First-principles data

compound  space group  system  functional  remark  top zone-centre optical mode [1/cm]
Cd2SSe  P-4m2  -1% strain applied along the [001] axis  PBEsol  without LO-TO splitting  253